Formula & Symmetry & System & Theory & Calculated band gap [eV] \\
\hline
PbGe₃Se₆ & Pm & +6.75% shear strain between [100] and [010] & HSE06 & 0.00 \\